Computed values

Ba3BiRu2O9 [P-3m1]
functional: DFT (r2SCAN)
partial DOS of Ba 5d states at EF per eV and Ba atom: 0.035
partial DOS of Bi 6s states at EF per eV and Bi atom: 0.002
partial DOS of Bi 6p states at EF per eV and Bi atom: 0.014
partial DOS of Ru 4d states at EF per eV and Ru atom: 1.01
partial DOS of O 2p states at EF per eV and O atom: 0.090

FeSb₂ [Pnnm]
functional: DFT (r2SCAN)
partial DOS of Fe 3d states at EF per eV and Fe atom: 0.37
partial DOS of Sb 5s states at EF per eV and Sb atom: 0.009
partial DOS of Sb 5p states at EF per eV and Sb atom: 0.090